PdPS (space group Pbcn), electrons in the conduction band | HSE06 with spin–orbit coupling | highest power factor over relaxation time (300 K) 17 ×10¹⁰ W/(m K² s) | highest power factor over relaxation time (600 K) 35 ×10¹⁰ W/(m K² s) | highest power factor over relaxation time (900 K) 54 ×10¹⁰ W/(m K² s)
BaVN₂ (space group Cmce), T = 300 K | r2SCAN | frequency below which heat is carried (50%) 68 cm-1 | frequency below which heat is carried (90%) 326 cm-1
Cd₂B₂O₅ (space group P1̄) | r2SCAN | rms displacement at 298 K (Cd, a) 0.088 Å | rms displacement at 298 K (Cd, b) 0.098 Å | rms displacement at 298 K (Cd, c) 0.092 Å | rms displacement at 298 K (B, a) 0.095 Å | rms displacement at 298 K (B, b) 0.085 Å | rms displacement at 298 K (B, c) 0.089 Å
Y11Nb3O24 (space group P1) | r2SCAN (remark: signs depend on the cell's orientation) | second-harmonic coefficient (d13) 0.11 pm/V | second-harmonic coefficient (d16) -0.05 pm/V | second-harmonic coefficient (d31) 0.04 pm/V | second-harmonic coefficient (d14) 0.00 pm/V